First-principles data

formula  space group  theory  result
DyRh3C  Pm-3m  r²SCAN  ⟨V_Bader⟩(Dy) 14.2 Å3; ⟨V_Bader⟩(Rh) 16.4 Å3; ⟨V_Bader⟩(C) 7.7 Å3
CoFeSe2  P-4m2  r2SCAN+rVV10  ⟨V_Bader⟩(Co) 12.9 Å3; ⟨V_Bader⟩(Fe) 12.1 Å3; ⟨V_Bader⟩(Se) 28.0 Å3
PbSnGeBr6  P4_2nm  r2SCAN+rVV10  ⟨V_Bader⟩(Pb) 25.4 Å3; ⟨V_Bader⟩(Sn) 23.4 Å3; ⟨V_Bader⟩(Ge) 17.6 Å3; ⟨V_Bader⟩(Br) 39.9 Å3
FeRu6Al5  Cmmm  r²SCAN  ⟨V_Bader⟩(Fe) 10.0 Å3; ⟨V_Bader⟩(Ru) 20.6 Å3; ⟨V_Bader⟩(Al) 4.9 Å3
Cs2Li2PaTe4  C2/m  r2SCAN+rVV10  ⟨V_Bader⟩(Cs) 40.1 Å3; ⟨V_Bader⟩(Li) 4.0 Å3; ⟨V_Bader⟩(Pa) 23.7 Å3; ⟨V_Bader⟩(Te) 52.0 Å3
PdNTe  P2_1/c  r2SCAN+rVV10  ⟨V_Bader⟩(Pd) 17.1 Å3; ⟨V_Bader⟩(N) 18.8 Å3; ⟨V_Bader⟩(Te) 30.8 Å3
Hg3RuO2F6  P-3m1  r2SCAN+rVV10  ⟨V_Bader⟩(Hg) 21.4 Å3; ⟨V_Bader⟩(Ru) 10.7 Å3; ⟨V_Bader⟩(O) 15.1 Å3; ⟨V_Bader⟩(F) 14.9 Å3
C5H10ClN3  P2_12_12_1  r2SCAN+rVV10  ⟨V_Bader⟩(C) 9.8 Å3; ⟨V_Bader⟩(H) 5.1 Å3; ⟨V_Bader⟩(N) 12.7 Å3; ⟨V_Bader⟩(Cl) 34.6 Å3
Lu3Au3Sb4  I-43d  r²SCAN  ⟨V_Bader⟩(Lu) 15.7 Å3; ⟨V_Bader⟩(Au) 25.1 Å3; ⟨V_Bader⟩(Sb) 28.1 Å3
In2Ga6Sn  P-3m1  r²SCAN  ⟨V_Bader⟩(In) 25.1 Å3; ⟨V_Bader⟩(Ga) 19.6 Å3; ⟨V_Bader⟩(Sn) 25.8 Å3
KMgCo2Cl8  P-1  r2SCAN+U+rVV10  ⟨V_Bader⟩(K) 23.1 Å3; ⟨V_Bader⟩(Mg) 5.5 Å3; ⟨V_Bader⟩(Co) 12.1 Å3; ⟨V_Bader⟩(Cl) 29.6 Å3
C16H13ClO3S  P-1  r2SCAN+rVV10  ⟨V_Bader⟩(C) 10.5 Å3; ⟨V_Bader⟩(H) 6.4 Å3; ⟨V_Bader⟩(O) 16.8 Å3; ⟨V_Bader⟩(S) 6.9 Å3; ⟨V_Bader⟩(Cl) 31.1 Å3
Na2CuCoF6  P2_1/c  r2SCAN+U  ⟨V_Bader⟩(Na) 8.1 Å3; ⟨V_Bader⟩(Cu) 8.7 Å3; ⟨V_Bader⟩(Co) 9.1 Å3; ⟨V_Bader⟩(F) 13.7 Å3
LuBi(BO3)2  R-3  r²SCAN  ⟨V_Bader⟩(Lu) 11.9 Å3; ⟨V_Bader⟩(Bi) 17.6 Å3; ⟨V_Bader⟩(B) 1.6 Å3; ⟨V_Bader⟩(O) 14.8 Å3
V6PtAu  Pm-3  r²SCAN  ⟨V_Bader⟩(V) 11.3 Å3; ⟨V_Bader⟩(Pt) 23.0 Å3; ⟨V_Bader⟩(Au) 22.5 Å3
NbRhPt3  Cmcm  r²SCAN  ⟨V_Bader⟩(Nb) 11.6 Å3; ⟨V_Bader⟩(Rh) 14.6 Å3; ⟨V_Bader⟩(Pt) 16.7 Å3
LaPO4 (lanthanum phosphate)  P6_222  r²SCAN  ⟨V_Bader⟩(La) 18.7 Å3; ⟨V_Bader⟩(P) 2.8 Å3; ⟨V_Bader⟩(O) 16.4 Å3
YRhBi  P-62m  r²SCAN  ⟨V_Bader⟩(Y) 15.7 Å3; ⟨V_Bader⟩(Rh) 24.0 Å3; ⟨V_Bader⟩(Bi) 27.0 Å3
Ti12Zn3Ga  P4/mmm  r²SCAN  ⟨V_Bader⟩(Ti) 14.2 Å3; ⟨V_Bader⟩(Zn) 21.6 Å3; ⟨V_Bader⟩(Ga) 22.9 Å3
NbON  P21/m  r²SCAN  ⟨V_Bader⟩(Nb) 9.3 Å3; ⟨V_Bader⟩(O) 11.6 Å3; ⟨V_Bader⟩(N) 11.5 Å3
YCo2Zn5  Immm  r²SCAN  ⟨V_Bader⟩(Y) 16.3 Å3; ⟨V_Bader⟩(Co) 15.7 Å3; ⟨V_Bader⟩(Zn) 15.6 Å3
KAgZrSeS2  P2_1/m  r²SCAN  ⟨V_Bader⟩(K) 21.4 Å3; ⟨V_Bader⟩(Ag) 19.1 Å3; ⟨V_Bader⟩(Zr) 12.8 Å3; ⟨V_Bader⟩(Se) 33.8 Å3; ⟨V_Bader⟩(S) 29.5 Å3
Cs2PdHg2H4  I4/mmm  r²SCAN  ⟨V_Bader⟩(Cs) 38.5 Å3; ⟨V_Bader⟩(Pd) 20.2 Å3; ⟨V_Bader⟩(Hg) 36.7 Å3; ⟨V_Bader⟩(H) 12.0 Å3
L21 UNi2In  -  r²SCAN  ⟨V_Bader⟩(U) 19.7 Å3; ⟨V_Bader⟩(Ni) 15.2 Å3; ⟨V_Bader⟩(In) 18.2 Å3
Ti5IrZn4  P4/mmm  r²SCAN  ⟨V_Bader⟩(Ti) 11.3 Å3; ⟨V_Bader⟩(Ir) 22.5 Å3; ⟨V_Bader⟩(Zn) 18.1 Å3
Ti10Ge3Sb3  P-62m  r²SCAN  ⟨V_Bader⟩(Ti) 12.6 Å3; ⟨V_Bader⟩(Ge) 23.7 Å3; ⟨V_Bader⟩(Sb) 27.2 Å3
Cs2Cu2HfTe4  C222  r2SCAN+rVV10  ⟨V_Bader⟩(Cs) 37.3 Å3; ⟨V_Bader⟩(Cu) 17.1 Å3; ⟨V_Bader⟩(Hf) 16.4 Å3; ⟨V_Bader⟩(Te) 42.6 Å3
Ba2BiTaO6  R-3  r²SCAN  ⟨V_Bader⟩(Ba) 23.3 Å3; ⟨V_Bader⟩(Bi) 16.7 Å3; ⟨V_Bader⟩(Ta) 8.9 Å3; ⟨V_Bader⟩(O) 14.2 Å3
Fe2Pt6B  Fm-3m  r²SCAN  ⟨V_Bader⟩(Fe) 10.5 Å3; ⟨V_Bader⟩(Pt) 17.2 Å3; ⟨V_Bader⟩(B) 4.5 Å3
Co2Ni5Pt2  C2/m  r²SCAN  ⟨V_Bader⟩(Co) 10.2 Å3; ⟨V_Bader⟩(Ni) 10.6 Å3; ⟨V_Bader⟩(Pt) 16.6 Å3
VRuIr2  P4/mmm  r²SCAN  ⟨V_Bader⟩(V) 8.6 Å3; ⟨V_Bader⟩(Ru) 13.8 Å3; ⟨V_Bader⟩(Ir) 16.2 Å3
Gd2B3C2  Cmmm  r²SCAN  ⟨V_Bader⟩(Gd) 16.3 Å3; ⟨V_Bader⟩(B) 7.4 Å3; ⟨V_Bader⟩(C) 16.2 Å3